First-principles data

We ran r²SCAN on HSE06 geometries on Sb on Si's site next to a vacancy of Si in diamond cubic Si (Fd-3m) (charge -2, spin 1/2, about D3d symmetry, nucleus: Si with 4 Si at 2.34 to 2.37 Å, 2.34 Å from the atom with the most spin, mean of 12 alike) (remark: probably depends on the cell's size; sensitive to the k-mesh) and found that its net spin on the atom (in its Voronoi cell) is 0.003 electrons.

When H_i–V_Ga in zinc blende GaAs (charge -1, spin 1/2, about Cs symmetry, nucleus: Ga with 4 As at 2.43 to 2.48 Å, 2.43 Å from the atom with the most spin, mean of 2 alike) is calculated with PBEsol on HSE06 geometries (remark: probably depends on the cell's size), the net spin on the atom (in its Voronoi cell) is 0.008 electrons.

When a vacancy of Hf in monoclinic HfO2 (P21/c) (charge +1, spin 1/2, about C1 symmetry, nucleus: Hf with 7 O at 2.02 to 2.24 Å, 4.22 Å from the atom with the most spin) is calculated with DD-PBE0 on HSE06 geometries (remark: a lower, rearranged state exists; the state is in doubt), the net spin on the atom (in its Voronoi cell) is 0.009 electrons.

We ran DD-PBE0 on HSE06 geometries on Cr_Si in quartz (SiO2) (P3221) (charge 0, spin 1, about C2 symmetry, nucleus: Si with 4 O at 1.61 to 1.62 Å, 3.13 Å from the atom with the most spin, mean of 2 alike, the higher in isotropic coupling's size of 2 such) and found that its net spin on the atom (in its Voronoi cell) is 0.004 electrons.

We ran r²SCAN on HSE06 geometries on B_Si in Si2N2O (Cmc21) (charge +1, spin 1, about C1 symmetry, nucleus: Si with 1 O at 1.60 Å and 3 N at 1.70 to 1.82 Å, 1.82 Å from the atom with the most spin) and found that its net spin on the atom (in its Voronoi cell) is -0.007 electrons.

When V_N–Fe_Ga in wurtzite GaN (charge +1, spin 5/2, about Cs symmetry, nucleus: Fe with 3 N at 1.93 to 1.94 Å, part of the defect and with the most spin) is calculated with PBEsol on HSE06 geometries, the net spin on the atom (in its Voronoi cell) is 3.744 electrons.

We ran PBEsol on HSE06 geometries on O_i–C_N in β-Si3N4 (charge +2, spin 1/2, on the N site with 3 Si at a mean 1.73 Å, about C1 symmetry, nucleus: Si with 3 N at 1.70 to 1.72 Å and 1 C at 1.85 Å, 1.85 Å from the atom with the most spin) and found that its net spin on the atom (in its Voronoi cell) is 0.005 electrons.

We ran DD-PBE0 on HSE06 geometries on interstitial O in hexagonal La2O3 (P-3m1) (charge -1, spin 1/2, about C2h symmetry, nucleus: La with 7 O at 2.27 to 2.80 Å, 4.89 Å from the atom with the most spin, mean of 4 alike) (remark: this charge is never the stable one) and found that its net spin on the atom (in its Voronoi cell) is 0.000 electrons.

We ran r²SCAN on HSE06 geometries on V_Al–C_Al in alpha-Al2O3 (R-3c) (charge 0, spin 1, about C1 symmetry, nucleus: O with 4 Al at 1.85 to 2.07 Å, 2.45 Å from the atom with the most spin) (remark: the ground state is unsure) and found that its net spin on the atom (in its Voronoi cell) is 0.148 electrons.

When V_O in ordered Hf0.5Zr0.5O2 (Pc) (polar orthorhombic phase, Hf and Zr in alternate (001) planes, charge +1, spin 1/2, on the O site with 1 Hf and 2 Zr at a mean 2.11 Å, about C1 symmetry, nucleus: Hf with 7 O at 2.04 to 2.27 Å, 6.48 Å from the atom with the most spin) is calculated with DD-PBE0 on HSE06 geometries, the net spin on the atom (in its Voronoi cell) is 0.004 electrons.

When N_O in rutile SnO2 (P42/mnm) (charge 0, spin 1/2, about C2v symmetry, nucleus: Sn with 5 O at 2.05 to 2.08 Å and 1 N at 2.11 Å, 2.11 Å from the atom with the most spin, mean of 2 alike) is calculated with DFT-HSE06, the net spin on the atom (in its Voronoi cell) is -0.005 electrons, the net s spin on the atom (in its PAW sphere) is -0.007 electrons, the net p spin on the atom (in its PAW sphere) is -0.008 electrons, the net d spin on the atom (in its PAW sphere) is 0.002 electrons and the net f spin on the atom (in its PAW sphere) is 0.004 electrons.

When B on C's site next to interstitial O in 4H-SiC (P63mc) (4H polytype, charge 0, spin 1/2, on the hexagonal site of C, about Cs symmetry, nucleus: Si with 4 C at 1.88 to 1.89 Å, 4.66 Å from the atom with the most spin) is calculated with DFT-HSE06 (remark: this charge is never the stable one), the net spin on the atom (in its Voronoi cell) is 0.028 electrons, the net s spin on the atom (in its PAW sphere) is 0.004 electrons, the net p spin on the atom (in its PAW sphere) is 0.012 electrons and the net d spin on the atom (in its PAW sphere) is 0.003 electrons.

When Mn_In in cubic In2O3 (charge 0, spin 2, on the In site with 6 O at a mean 2.19 Å, about C2 symmetry, nucleus: In with 6 O at 2.10 to 2.23 Å, 3.87 Å from the atom with the most spin, mean of 2 alike) is calculated with DFT-HSE06, the net spin on the atom (in its Voronoi cell) is 0.002 electrons, the net s spin on the atom (in its PAW sphere) is 0.001 electrons and the net p spin on the atom (in its PAW sphere) is 0.001 electrons.

We ran DD-PBE0 on HSE06 geometries on H_i–H_i in m-ZrO2 (charge -1, spin 1/2, about C1 symmetry, nucleus: Zr with 7 O at 2.05 to 2.28 Å, 5.72 Å from the atom with the most spin) (remark: this charge is never the stable one) and found that its net spin on the atom (in its Voronoi cell) is 0.005 electrons.

When Hf on In's site next to a vacancy of Ga in InGaZnO4 (P2/m) (Ga and Zn ordered in rows, charge -1, spin 1/2, on the In site with 6 O at a mean 2.19 Å, about C1 symmetry, nucleus: Hf with 7 O at 1.97 to 2.41 Å, part of the defect, 4.5 Å from the atom with the most spin) is calculated with DD-PBE0 on HSE06 geometries, the net spin on the atom (in its Voronoi cell) is 0.000 electrons.